When Ba₂PmPaS₆ (#14) is calculated with r²SCAN+rVV10, the S 3p orbital occupancy per atom is 4.8 and the centroid of the occupied S 3p PDOS (E_VBM = 0) is -1.31 eV.